Simulation summary

At the rVV10 level, a freestanding sheet of GaNi3Te2 shows a WF of 4.40 eV.

At the rVV10 level, a freestanding sheet of cobalt(II) selenide (180°-twisted bilayer, Se-on-Co stacking) shows a WF of 4.57 eV.